Computed values

DFT (LDA) gives the (11$\bar{2}$0) surface plane of Sn$_4$GeSeTe$_4$ in R3m (6.6 Å film) an E$_{vac}$ − E$_{VBM}$ of 4.9 eV.

DFT-PBE predicts that a neutral selenium-site vacancy (3-fold site) in a sheet of Sb$_2$Se$_2$Te (under +1.5% of biaxial strain in its plane, 35-atom cell) has a thickness t measured between outermost atomic centres of 6.845 Å, a mean outward NN displacement Δr around the defect of 0.053 Å and a maximum host-atom displacement of 0.075 Å.

DFT-PBEsol gives NaLiCu2Se2 in P4mm a theoretical largest eigenvalue gap in the neighborhood of the Fermi level of 0.299 eV and a theoretical E$_{LUMO}$ − E$_{HOMO}$ of 0.299 eV.

DFT-PBE gives K$_2$NaNb$_3$S$_9$ in P3m1 (remark: doubtful: the cell and its end members may not have kept one structure) a mixing energy relative to KNbS$_3$ and NaNbS$_3$ in the R3m structure of 0.706 meV per atom.